First-principles data

## CoMoTa$_{2}$ (Fm-3m, no. 225), (110) surface, 8.8 Å thick film
PBE results
remark: doubtful: it includes the strain energy of another functional's geometry
surface energy: 2.64 J/m²

## PdNiSi2 (P21), (100) surface, 4.5 Å film
WC results
remark: doubtful: it includes the strain energy of another functional's geometry
surface energy: 1.17 J/m²

## Rh (Fm-3m, no. 225), (311) surface, 12.5 Å thick film
MEAM (force field) results
surface energy: 2.95 J/m²

## SiGeO4 (Cmmm), (100) surface, 6.1 Å film
rigid-ion Morse (force field) results
surface energy: 1.80 J/m²

## PdCo2Si6 (P-3m1), (10-10) surface, 13.1 Å film
PBEsol results
surface energy: 1.83 J/m²

## FeMnO$_{2}$ (I4$_{1}$/amd, no. 141), (001) surface, 8.9 Å thick film
PBE results
surface energy: 0.42 J/m²

## NSr$_{2}$ (R-3m, no. 166), (11-20) surface, 3.9 Å thick film
PET-MAD-S 1.6 (machine-learned potential) results
surface energy: 0.45 J/m²

## CHf$_{2}$N$_{2}$Zr (Imm2, no. 44), (010) surface, 9.1 Å thick film
PBE results
remark: doubtful: it includes the strain energy of another functional's geometry
surface energy: 1.51 J/m²

## BGaP$_{2}$ (P3m1, no. 156), (11-20) surface, 5.2 Å thick film
RPBE results
remark: doubtful: it includes the strain energy of another functional's geometry
surface energy: 0.42 J/m²

## ordered Ca$_{0.75}$Sr$_{0.25}$ (Pm-3m, no. 221), (111) surface, 12.9 Å thick film
LDA results
surface energy: 0.64 J/m²

## GeMoSi (Cmcm, no. 63), (001) surface, 9.3 Å thick film
optB88-vdW results
remark: doubtful: it includes the strain energy of another functional's geometry
surface energy: 1.95 J/m²

## AuAg3 (Pmmn), (001) surface, 14.9 Å film
EAM (force field) results
surface energy: 1.03 J/m²

## GeSiTi (C2/c, no. 15), (001) surface, 8.6 Å thick film
r2SCAN results
surface energy: 1.78 J/m²

## Fe2Co (Fmmm), (010) surface, 10.1 Å film
PBE results
surface energy: 2.31 J/m²

## ordered ZnS$_{0.8}$Se$_{0.2}$ (Imm2, no. 44), (100) surface, 5.7 Å thick film
LDA results
remark: doubtful: it includes the strain energy of another functional's geometry
surface energy: 0.65 J/m²

## CuPt-ordered In$_{0.5}$Ga$_{0.5}$As, (11-20) surface, 8.4 Å thick film
PBEsol results
remark: doubtful: it includes the strain energy of another functional's geometry
surface energy: 0.55 J/m²

## ordered Hf$_{0.5}$Zr$_{0.5}$O$_{2}$ (Cmmm, no. 65), (100) surface, 3.5 Å thick film
PBE results
surface energy: 1.94 J/m²

## Ag$_{2}$CuSn (P2$_{1}$/m, no. 11), (010) surface, 6.8 Å thick film
PET-MAD-S 1.6 (machine-learned potential) results
surface energy: 0.82 J/m²

## alpha-NiS, (11-20) surface, 8.5 Å thick film
PET-OMAD-S (machine-learned potential) results
surface energy: 0.53 J/m²

## L12 Fe3Ni (Pm-3m), (111) surface, 4.0 Å film
LDA results
remark: doubtful: it includes the strain energy of another functional's geometry
surface energy: 2.91 J/m²

## Al$_{6}$VY (I4mm, no. 107), (100) surface, 10.0 Å thick film
PET-OMat-S (machine-learned potential) results
surface energy: 1.15 J/m²

## AuInSn (P3m1, no. 156), (11-20) surface, 9.4 Å thick film
PET-OMAD-S (machine-learned potential) results
surface energy: 0.60 J/m²

## AuLa (Pm-3m, no. 221), (110) surface, 21.0 Å thick film
PET-MAD-S 1.6 (machine-learned potential) results
surface energy: 0.77 J/m²

## CoMn$_{2}$Ni (P4/mmm, no. 123), (110) surface, 4.0 Å thick film
MEAM (force field) results
surface energy: 1.29 J/m²

## Al$_{2}$Ti (I4$_{1}$/amd, no. 141), (001) surface, 6.0 Å thick film
PBE results
remark: doubtful: it includes the strain energy of another functional's geometry
surface energy: 1.59 J/m²

## CaP$_{2}$Zn$_{2}$ (P-3m1, no. 164), (11-20) surface, 6.0 Å thick film
PBEsol results
surface energy: 0.92 J/m²

## FeB-type SiTi (Pnma, no. 62), (100) surface, 12.9 Å thick film
PBE results
remark: doubtful: it includes the strain energy of another functional's geometry
surface energy: 2.39 J/m²

## TaNbN2 (Imm2), (100) surface, 8.7 Å film
optB88-vdW results
remark: doubtful: it includes the strain energy of another functional's geometry
surface energy: 3.58 J/m²

## CSZr$_{2}$ MAX phase, (11-20) surface, 8.5 Å thick film
LDA results
remark: doubtful: it includes the strain energy of another functional's geometry
surface energy: 2.66 J/m²

## SrZrO3 (Pnma), (100) surface, 11.6 Å film
PET-MAD-S 1.6 (machine-learned potential) results
surface energy: 1.37 J/m²

## Co$_{3}$Ir$_{2}$ (Immm, no. 71), (001) surface, 19.4 Å thick film
PBE results
surface energy: 2.70 J/m²

## zinc-blende CdSe (F-43m, no. 216), (110) surface, 8.8 Å thick film
r2SCAN results
surface energy: 0.36 J/m²